## Hf₀.₅Zr₀.₅O₂ (polar orthorhombic Pca2₁) doped with Li on 6.25% of the cation sublattice and charge-balanced by vacancies on 4.69% of O sites, stress-free, one quasi-random Hf15Zr15Li2O61 cell, single domain, axis 1 the long one and 3 along the polarization as counted from fluorite
r²SCAN results
remark: not checked against measurements; the polar phase is strongly distorted; functionals disagree widely
piezoelectric coefficient e33: -0.02 C/m²

## Hf₀.₅Zr₀.₅O₂ (polar orthorhombic Pca2₁) doped with Ag on 6.25% of the cation sublattice and charge-balanced by vacancies on 4.69% of O sites, stress-free, one quasi-random Hf15Zr15Ag2O61 cell, single domain, axis 1 the long one and 3 along the polarization as counted from fluorite
r²SCAN results
remark: not checked against measurements; functionals disagree widely
piezoelectric coefficient e33: -0.44 C/m²

## polar orthorhombic (Pca21) Hf₀.₅Zr₀.₅O₂ with Sc on 3.12% of the cation sites and H on 1.56% of the anion sites, stress-free, one quasi-random Zr16Hf15ScO63H cell, single domain, axis 1 the long one and 3 along the polarization as counted from fluorite
PBEsol results
remark: not checked against measurements
piezoelectric coefficient e33: -1.36 C/m²
piezoelectric coefficient e31: -1.47 C/m²
piezoelectric coefficient e32: -1.54 C/m²
piezoelectric coefficient e15: -0.24 C/m²
piezoelectric coefficient e24: 0.69 C/m²

## polar orthorhombic (Pca21) HfO2 with La on 6.25% of the cation sites and compensating vacancies on 1.56% of the O sites, with the dopants filling adjacent cation planes in turn, normal to the polar phase's c axis, stress-free, Hf30La2O63 cell, single domain, axis 1 the long one and 3 along the polarization as counted from fluorite
PBEsol results
remark: not checked against measurements
piezoelectric coefficient e33: -1.45 C/m²
piezoelectric coefficient e31: -1.58 C/m²
piezoelectric coefficient e32: -1.51 C/m²
piezoelectric coefficient e15: -0.24 C/m²
piezoelectric coefficient e24: 0.66 C/m²

## wurtzite AlN with Ca on 25% of the cation sites and Sn on 25% of the cation sites, stress-free, one quasi-random Al24Ca12Sn12N48 cell, single domain
LDA results
remark: not checked against measurements; the gap is narrow, which makes responses unsure
piezoelectric coefficient e33: 1.73 C/m²
piezoelectric coefficient e31: -0.66 C/m²
piezoelectric coefficient e15: -0.42 C/m²
e31,f: -1.50 C/m²

## Pca2₁ ZrO₂ with Sr on 3.12% and Nb on 6.25% of the cation sites, stress-free, one quasi-random Zr29Nb2SrO64 cell, single domain, axis 1 the long one and 3 along the polarization as counted from fluorite
PBEsol results
remark: not checked against measurements
piezoelectric coefficient e33: -1.57 C/m²
piezoelectric coefficient e31: -1.81 C/m²
piezoelectric coefficient e32: -1.84 C/m²
piezoelectric coefficient e15: -0.25 C/m²
piezoelectric coefficient e24: 0.86 C/m²

## polar orthorhombic (Pca21) ZrO2 with Y on 3.12% of the cation sites and Cl on 1.56% of the anion sites, stress-free, one quasi-random Zr31YO63Cl cell, single domain, axis 1 the long one and 3 along the polarization as counted from fluorite
LDA results
remark: not checked against measurements
piezoelectric coefficient e33: -1.80 C/m²
piezoelectric coefficient e31: -1.25 C/m²
piezoelectric coefficient e32: -1.71 C/m²
piezoelectric coefficient e15: -0.20 C/m²
piezoelectric coefficient e24: 0.72 C/m²

## Mg-Sn co-doped wurtzite GaN with 12.5% Mg and 12.5% Sn on the cation sites, stress-free, one quasi-random Ga36Mg6Sn6N48 cell, single domain
r2SCAN+rVV10 results
remark: not checked against measurements
piezoelectric coefficient e33: 1.05 C/m²
piezoelectric coefficient e31: -0.50 C/m²
piezoelectric coefficient e15: -0.34 C/m²
e31,f: -0.81 C/m²

## polar orthorhombic (Pca21) HfO₂ with Ce on 12.5% of the cation sites, (001) film at -2% biaxial strain, one quasi-random Hf28Ce4O64 cell, single domain, axis 1 the long one and 3 along the polarization as counted from fluorite
r²SCAN results
remark: not checked against measurements
piezoelectric coefficient e33: -0.74 C/m²
piezoelectric coefficient e31: -0.88 C/m²
piezoelectric coefficient e32: -1.31 C/m²
piezoelectric coefficient e15: 0.00 C/m²
piezoelectric coefficient e24: 0.76 C/m²

## Pca2₁ ZrO₂ with Ca on 6.25% and Nb on 12.5% of the cation sites, stress-free, one quasi-random Zr26Nb4Ca2O64 cell, single domain, axis 1 the long one and 3 along the polarization as counted from fluorite
HSE06 results
remark: not checked against measurements
piezoelectric coefficient e33: -1.32 C/m²
piezoelectric coefficient e31: -2.62 C/m²
piezoelectric coefficient e32: -1.99 C/m²
piezoelectric coefficient e15: -0.31 C/m²
piezoelectric coefficient e24: 0.90 C/m²

## polar orthorhombic (Pca21) HfO₂ with Al on 6.25% of the cation sites and H on 3.12% of the anion sites, stress-free, one quasi-random Hf30Al2O62H2 cell, single domain, axis 1 the long one and 3 along the polarization as counted from fluorite
r2SCAN+rVV10 results
remark: not checked against measurements
piezoelectric coefficient e33: -1.69 C/m²
piezoelectric coefficient e31: -1.78 C/m²
piezoelectric coefficient e32: -1.54 C/m²
piezoelectric coefficient e15: -0.31 C/m²
piezoelectric coefficient e24: 0.62 C/m²

## calcium-doped wurtzite ZnS (41.7% of cation sites), stress-free, one quasi-random Zn28Ca20S48 cell, single domain
PBEsol results
remark: not checked against measurements
piezoelectric coefficient e33: 1.17 C/m²
piezoelectric coefficient e31: -0.18 C/m²
piezoelectric coefficient e15: -0.09 C/m²
e31,f: -0.92 C/m²

## polar orthorhombic (Pca21) Hf0.5Zr0.5O2 with Ba on 6.25% of the cation sites and W on 6.25% of the cation sites, stress-free, one quasi-random Hf14Zr14Ba2W2O64 cell, single domain, axis 1 the long one and 3 along the polarization as counted from fluorite
HSE06 results
remark: not checked against measurements
piezoelectric coefficient e33: -2.14 C/m²
piezoelectric coefficient e31: -3.74 C/m²
piezoelectric coefficient e32: -2.12 C/m²
piezoelectric coefficient e15: -0.61 C/m²
piezoelectric coefficient e24: 0.47 C/m²

## polar orthorhombic (Pca21) Hf0.5Zr0.5O2 with Sr on 6.25% of the cation sites and Ta on 12.5% of the cation sites, stress-free, one quasi-random Hf13Zr13Ta4Sr2O64 cell, single domain, axis 1 the long one and 3 along the polarization as counted from fluorite
r2SCAN+rVV10 results
remark: not checked against measurements
piezoelectric coefficient e33: -1.23 C/m²
piezoelectric coefficient e31: -1.98 C/m²
piezoelectric coefficient e32: -1.92 C/m²
piezoelectric coefficient e15: -0.16 C/m²
piezoelectric coefficient e24: 0.91 C/m²

## manganese-doped wurtzite ZnO (25% of cation sites), stress-free, one quasi-random Zn36Mn12O48 cell, single domain
HSE06 results
remark: not checked against measurements; an electronic state is unsure
piezoelectric coefficient e33: 1.19 C/m²
piezoelectric coefficient e31: -0.57 C/m²
piezoelectric coefficient e15: -0.42 C/m²
e31,f: -1.20 C/m²

## Be-Hf co-doped wurtzite GaN with 16.7% Be and 16.7% Hf on the cation sites, stress-free, one quasi-random Ga32Be8Hf8N48 cell, single domain
r2SCAN+rVV10 results
remark: not checked against measurements
piezoelectric coefficient e33: 1.90 C/m²
piezoelectric coefficient e31: -0.52 C/m²
piezoelectric coefficient e15: -0.19 C/m²
e31,f: -1.34 C/m²

## Pca2₁ HfO₂ with Al on 3.12% and P on 3.12% of the cation sites, stress-free, one quasi-random Hf30AlPO64 cell, single domain, axis 1 the long one and 3 along the polarization as counted from fluorite
PBEsol results
remark: not checked against measurements; a more distorted form of the stress-free polar phase is lower
piezoelectric coefficient e33: -1.36 C/m²
piezoelectric coefficient e31: -2.08 C/m²
piezoelectric coefficient e32: -1.61 C/m²
piezoelectric coefficient e15: -0.29 C/m²
piezoelectric coefficient e24: 0.78 C/m²

## wurtzite ZnO with Ce on 2.08% of the cation sites and compensating vacancies on 2.08% of the cation sites, stress-free, one quasi-random Zn46CeO48 cell, single domain
PBEsol results
remark: not checked against measurements
piezoelectric coefficient e33: 1.28 C/m²
piezoelectric coefficient e31: -0.50 C/m²
piezoelectric coefficient e15: -0.40 C/m²
e31,f: -1.11 C/m²

## polar orthorhombic (Pca21) Hf₀.₅Zr₀.₅O₂ with La on 6.25% of the cation sites and H on 3.12% of the anion sites, stress-free, one quasi-random Hf15Zr15La2O62H2 cell, single domain, axis 1 the long one and 3 along the polarization as counted from fluorite
r2SCAN+rVV10 results
remark: not checked against measurements
piezoelectric coefficient e33: -1.57 C/m²
piezoelectric coefficient e31: -1.62 C/m²
piezoelectric coefficient e32: -1.62 C/m²
piezoelectric coefficient e15: -0.25 C/m²
piezoelectric coefficient e24: 0.59 C/m²